Task: estimate the DFT-HSE06 result for neutral Ar in an interstitial position in tetragonal Cs$_2$TaOCl$_5$ (space group #107) (36-atom supercell, elemental reference states) (remark: doubtful: it includes the strain energy of another functional's geometry).
Answer: defect formation energy 0.85 eV

Task: estimate the DFT (LDA) result for the (11$\bar{2}$0) trigonal CsGaBiH surface (space group #156) (film thickness 6.8 Å).
Answer: electron affinity 2.85 eV

Task: estimate the r2SCAN+D3(BJ)-ATM result for the (110) tetragonal MgSc$_3$Ru$_2$ surface (space group #123) (film thickness 6.8 Å).
Answer: density of states within about 0.2 eV of the Fermi level 0.913 states/eV per atom

Q: What does DFT-HSE06 give for the (001) tetragonal IrRh$_8$ surface (space group #139) (film thickness 3.8 Å)?
A: The work function is 5.18 eV.

Task: estimate the DFT-r2SCAN result for the neutral Ca self-interstitial in monoclinic CaAg$_8$Zn$_4$ (space group #12) (26-atom supercell, elemental reference states) (remark: doubtful: the cell, or its vacuum, may be too small for this result).
Answer: defect formation energy 2.02 eV

Task: estimate the DFT-PBEsol result for a neutral vacancy on the Ge sublattice in hexagonal Nb$_4$B$_2$SnGe (space group #187) (32-atom supercell, elemental reference states).
Answer: defect formation energy 2.67 eV

Q: What does MACE-MPA-0 (machine-learned potential) give for cubic MgRh$_2$Al (space group #225)?
A: The volume is 14.3 Å³ per atom.

Q: What does WC give for a (010)-oriented film of SrSn$_2$Se$_3$ (slab thickness of about 11 Å, indexed in the ordered cell, Se atoms nearest the surface replaced with Te)?
A: The electron affinity is 3.94 eV.

Q: What does HISS give for monoclinic NaCdSbS$_3$ (space group #15)?
A: The computed smallest direct gap is 3.175 eV.

Q: What does MS-PBEl give for the (11$\bar{2}$0) trigonal SrBeSbH surface (space group #156) (film thickness 12.6 Å)?
A: The electron affinity is 2.81 eV.

Q: What does mBEEF give for Fe3Ir (space group Fm-3m)?
A: The density of states within about 0.4 eV of the Fermi level is 0.561 states/eV per atom, the spin polarisation near the Fermi level is -19.78 % and the largest spin moment on one atom is 3.005 μB.

Task: estimate the DFT (LDA) result for the (0001) hexagonal Au$_2$Ga$_2$Sb surface (space group #194) (film thickness 12.8 Å).
Answer: density of states within about 0.2 eV of the Fermi level 0.322 states/eV per atom

Q: What does PET-OMAD-S (machine-learned potential) give for the (110) cubic PtZnIn surface (space group #216) (film thickness 4.3 Å)?
A: The surface energy is 0.94 J/m².

Q: What does DFT-PBEsol give for a Sn-on-Mg substitution in trigonal SrMgCu$_2$Si$_2$ (space group #164) (site fraction 1/4)?
A: The density of states within about 0.4 eV of the Fermi level is 0.413 states/eV per atom.

Task: estimate the PET-MAD-S 1.6 (machine-learned potential) result for Ru substituting for W in hexagonal WC (space group P-6m2) (1 in 18).
Answer: substitution energy 1.70 eV

Task: estimate the DFT-r2SCAN result for a F-on-B substitution in tetragonal dicobalt boride (space group #140) (site fraction 1/8).
Answer: substitution energy 1.94 eV

Q: What does r2SCAN+rVV10 give for a Se-on-S substitution (site 1 of 3) in hexagonal La$_3$CrAlS$_7$ (space group #173) (site fraction 1/14)?
A: The net spin moment of the cell is 8 μB and the largest spin moment on one atom is 3.562 μB.

Task: estimate the DFT-PBEsol result for a Br-on-S substitution (next to 4 Zn) in trigonal MgZn$_2$S$_3$ (space group #157) (site fraction 1/18).
Answer: substitution energy 1.90 eV

Task: estimate the HSE12+SOC result for the (11$\bar{2}$0) trigonal CsHgBiF$_6$ surface (space group #149) (film thickness 6.2 Å) (remark: doubtful: it includes the strain energy of another functional's geometry).
Answer: surface energy 0.09 J/m²

Task: estimate the DFT-HSE06 result for cubic SrLaCoH$_6$ (space group #216) (remark: doubtful: it includes the strain energy of another functional's geometry).
Answer: energy of formation -0.57 eV per atom

Q: What does DFT-HSE06 give for the (110) tetragonal Y$_5$PtZn$_4$ surface (space group #123) (film thickness 7.5 Å)?
A: The work function is 3.54 eV.

Task: estimate the N12 result for a neutral Ir-on-Sc antisite (next to 4 Ir, 4 Pd and 6 Sc) in Sc4IrPd3 (space group P4/mmm) (32-atom cell).
Answer: density of states within about 0.4 eV of the Fermi level 0.703 states/eV per atom

Q: What does r2SCAN+D3(BJ)-ATM give for a S-on-Se substitution (site 3 of 4) in trigonal Pt$_5$Se$_8$Te$_2$ (space group #164) (site fraction 1/24)?
A: The density of states within about 0.4 eV of the Fermi level is 0.260 states/eV per atom.

Q: What does DFT-r2SCAN give for an Ag-on-In substitution (4-fold site) in orthorhombic MgLa$_2$Zn$_4$In$_3$ (space group #21) (site fraction 1/9)?
A: The lattice constant a is 6.333 Å, the lattice constant b is 6.338 Å, the lattice constant c is 11.31 Å, the mean distance from the doped site to its 4 nearest neighbours is 2.658 Å and the change in volume per atom is -0.448 %.